First-principles data

* film of Nb₃Ge(111) (Pm-3n) on In₂Si₂O₇(010) (C2/m): r²SCAN+rVV10 (remark: this method failed a lab check: work of separation) work per unit area to separate the interface into two free surfaces 3.15 J/m2
* R-3m TlErS2(0001) on Immm LiC(101): r²SCAN+rVV10 work per unit area to separate the interface into two free surfaces 0.180 J/m2, shortest film–substrate distance 2.88 angstrom, interface dipole Δ 0.198 eV
* CF/PtTeS heterobilayer: HSE06 with r²SCAN's spin-orbit shift theoretical band gap of PtTeS 1.23 eV, theoretical band gap of CF 4.91 eV
* Ni2Si on CdS(10-10): r²SCAN with HSE06 band edges (remark: this method failed a lab check: a barrier's change between two contacts on one III–V crystal; this method failed a lab check: a barrier's change between two nitrides or other such compounds on Si or Ge) electron injection barrier 0.361 eV, hole injection barrier 1.80 eV
* P-3m1 BaMg2As2(0001) on Pm-3m SrTiO3(110): r²SCAN+rVV10 with HSE06 band edges valence-band offset (BaMg₂As₂ minus SrTiO₃) 3.02 eV, conduction-band offset (BaMg₂As₂ minus SrTiO₃) 1.26 eV
* MnGa(101) (P4/mmm) on CaBr₂(110) (Pnnm): r²SCAN+rVV10 with HSE06 band edges (remark: this method failed a lab check: a barrier's change between two metals on one substrate) electron injection barrier 2.61 eV, hole injection barrier 3.28 eV
* WN(10-10) (P-6m2) on Te(10-10) (P3₁21): r²SCAN+rVV10 with HSE06 band edges (remark: this method failed a lab check: a barrier's change between two metals on one substrate) electron injection barrier 0.397 eV, hole injection barrier 0.0145 eV
* Pd(111) (Fm-3m) on SrMg₂Sb₂(0001) (P-3m1): r²SCAN+rVV10 with HSE06 band edges (remark: this method failed a lab check: a barrier's change between two metals on one substrate) electron injection barrier 0.578 eV, hole injection barrier 0.717 eV